Calculated properties

formula	symmetry	case	theory	result	observed
orthorhombic PdPtGeSi	Pmc21	neutral palladium vacancy (VPd), supercell size: 32 atoms	DFT (r2SCAN)	average outward movement of the atoms coordinating the defect site -0.089 Å; maximum atomic displacement in the host lattice 0.251 Å	-
orthorhombic MoGeSi	Cmmm	(100) facet, 9.3 Å thick	RPBE	WF 4.11 eV	-
rhombohedral GST124	R3m	-	rev-vdW-DF2	ΔEf -0.11 eV/atom	GeSb2Te4 (layered tetradymite-like, R-3m): formation enthalpy -79.14 kJ/mol (298 K, silver-saturated, extrapolated from 455-505 K, EMF of galvanic cells)
B20 manganese monosilicide	-	(001) facet, 8.9 Å thick	AM05	density of states within about 0.2 eV of the Fermi energy 0.601 states/eV per atom; spin polarization near the Fermi level -33.81 %; largest local spin magnetic moment μ_spin 2.844 μB	-